Mg2Cd2SSe3 (space group P3m1) by PBEsol+D3(BJ) -> hole mass (harmonic mean over directions) 0.379 m_e
In8P7As (space group Fmm2) by DFT-PBEsol -> hole mass (harmonic mean over directions) 0.091 m_e
SrBaNaO$_6$At (space group F$\bar{4}$3m) by MN15-L (remark: doubtful) -> hole mass (harmonic mean over directions) 1.493 m_e
AlGa$_2$Sb$_2$P (space group Imm2) by r²SCAN+D4 -> hole mass (harmonic mean over directions) 0.164 m_e
TaAuBr$_6$ (space group R$\bar{3}$) by GLLB-SC (remark: doubtful) -> hole mass (harmonic mean over directions) 0.807 m_e
BaP$_2$O$_4$H$_4$ (space group Ccce), uniaxial strain ε = +0.5% along [001] by MS-B86bl -> hole mass (harmonic mean over directions) 1.547 m_e
SnIrMnTi (space group F$\bar{4}$3m) by optB88-vdW+SOC (remark: doubtful: the gap is so narrow that the bands may be inverted) -> hole mass (harmonic mean over directions) 0.833 m_e
NbTa$_3$O$_{10}$ (space group Cm), (001) biaxial strain, ε$_∥$ = +1.6%, ε$_⊥$ = 0 by DFT-r2SCAN (remark: doubtful) -> hole mass (harmonic mean over directions) 2.224 m_e
AlGa$_2$P$_3$ (space group Cm), +2% (010) biaxial strain by mBJ -> hole mass (harmonic mean over directions) 0.379 m_e
CsSrCaO6Br (space group R3), on the lattice of CsSrCaO6I by DFT-r2SCAN (remark: doubtful) -> hole mass (harmonic mean over directions) 4.405 m_e
SnAg$_2$BaSe$_3$Te (space group P1) by MS-B86bl -> hole mass (harmonic mean over directions) 0.420 m_e, median energy of the optical transitions 4.208 eV
GaIn$_2$NaI$_4$ (space group P2/m) by DFT-r2SCAN -> hole mass (harmonic mean over directions) 0.263 m_e